r²SCAN run on BaIr2Sn2 (I4/mmm) finished: lattice constant a = 4.479 Å, lattice constant c = 12.01 Å, density = 10.47 g/cm³, mean distance to the nearest neighbour = 2.812 Å, shortest distance between two atoms = 2.624 Å